First-principles data

r2SCAN+rVV10 with independent particles and HSE06's gap, at 589 nm run on LiPbF3 [P63], gap: HSE06, wavelength: 589, thickness: 500 finished: real part of the refractive index at 589 nm (provided the direct gap exceeds the photon energy) = 1.80, birefringence Δn at 589 nm for a photon energy below the direct gap = 0.021
r2SCAN run on sodium iron selenide (NaFeSe₂) [C2/c, monoclinic] finished: largest atom-resolved magnetic moment = 3.37 Bohr magnetons, magnetisation μ0M = 0.00 T
r2SCAN run on LaYMgHfO6 [P21] finished: formation energy from the elements = -3.63 eV per atom
r2SCAN+rVV10 run on orthorhombic perovskite strontium hafnate [Pnma, orthorhombic] finished: atomic volume = 13.5 Å³/atom
r2SCAN run on Ta5GeB2 [I4/mcm] finished: atomic volume = 14.2 Å³/atom
PBE run on intermetallic MgPdHg₂Bi₂ [F222, orthorhombic] finished: atomic volume = 24.4 Å³/atom
PBE run on hafnium niobium telluride (HfNbTe) [P4/nmm, tetragonal] finished: net magnetic moment μ = 0.00 μB per atom
PBE run on mercuric oxide (HgO) [Pnma, orthorhombic] finished: calculated density = 9.60 g/cm³, formation energy with respect to competing phases = -316 meV per atom, E_coh per atom = 1.96 eV per atom [experiment: density 11.14 g/cm³ (montroydite, orthorhombic), cohesive energy 401.32 kJ/mol (enthalpy of atomisation at 298 K)]
r2SCAN run on KAg2F2 [R-3m] finished: calculated density = 5.94 g/cm³, formation energy with respect to competing phases = 95 meV per atom, E_coh per atom = 3.25 eV per atom, D(EF) = 0.08 per eV per atom
r2SCAN run on strontium lanthanum nickel carbide (Sr₆La₂NiC) [P-3m1, trigonal], spin-paired calculation finished: formation energy from the elements = -0.03 eV per atom
r2SCAN run on thallium copper manganese sulfide (Tl₃CuMn₂S₄) [Cm, monoclinic] finished: calculated density = 6.07 g/cm³, formation energy with respect to competing phases = 61 meV per atom, E_coh per atom = 3.47 eV per atom
r2SCAN run on lutetium mercury fluoride (LuHgF₃) [Pm-3m, cubic] finished: net magnetic moment μ = 0.00 μB per atom